RbLaSSe (space group R3m); HSE06; calculated minimum direct band gap: 3.564 eV; hole eff. mass (directional harmonic avg.): 0.706 m_0
Cu₂Bi₂O₂SSe (space group No. 99), +2.4% uniaxial strain parallel to [001]; HSE06+D3(BJ); lowest zone-center optical phonon frequency (negative if imaginary): 56.49 cm^-1
TiGeO4 (space group I-4m2), -3.6% biaxial strain in the (110) plane; SG4; strain-induced change in total energy: 24.08 meV per atom; average in-plane stress (tensile positive): -9.621 GPa
Nb₃Mo₄ (space group No. 160); PBEsol (remark: without LO-TO splitting); maximum zone-center phonon frequency (no LO-TO splitting): 256 cm^-1
RuWN (space group No. 74); LDA; ΔHf: -0.1 eV per atom
Ag₂Cu (space group No. 123); optB86b-vdW; calculated Eg: 0.0 eV
Nb₆PtAg (space group No. 200); PET-OMAD-S (machine-learned potential); lowest zone-center optical phonon frequency (negative if imaginary): 91.98 cm^-1
Rb₄SSe (space group No. 123), -0.5% isotropic strain within the (001) plane; PET-MAD-S 1.6+D3(BJ) (machine-learned potential); V/N: 40 Å³ per atom
CsCl-type CoGa, at a pressure of 3 GPa; PBEsol+DMFT; calculated Eg: 0.0 eV
CdZnS2 (space group P3m1), +2% biaxial strain in the (0001) plane, other dimensions held; HSE06; calculated minimum direct band gap: 2.253 eV
TiNbNi₂Zn₂ (space group No. 164), at a pressure of 10 GPa; PBEsol (remark: without LO-TO splitting); maximum zone-center phonon frequency (no LO-TO splitting): 343 cm^-1
TiTaCr4 (space group F-43m), -2% biaxial strain in the (110) plane; r2SCAN; calculated Eg: 0.0 eV
AgSn₂ (space group No. 225), keeping the CuSn₂ lattice; LDA; lowest zone-center optical phonon frequency (negative if imaginary): 137.5 cm^-1
LaCu₂Ga₃ (space group No. 191); HISS; electronic density of states near the Fermi level (within about 0.2 eV): 0.228 states/eV per atom
Cd₆Zn₂SSe₇ (space group No. 156), +4.5% biaxial strain in (0001), no Poisson relaxation; PBEsol; strain-induced change in total energy: 36.42 meV per atom; average in-plane stress (tensile positive): 4.492 GPa
Al₂CO (space group No. 122), +2% uniaxial strain parallel to [100]; r2SCAN; V/N: 11 Å³ per atom